| formula | space group | case | functional | result |
|---|---|---|---|---|
| TaNi4Ga | C2/m | (010) surface plane, 11.7 Å film | HISS | vacuum work function 4.7 eV |
| RhPt2 | I4_1/amd | (001) surface plane, 5.8 Å film | r2SCAN+rVV10 | near-Fermi-level density of states (DOS, window half-width ≈ 0.2 eV) 1.864 states/eV per atom |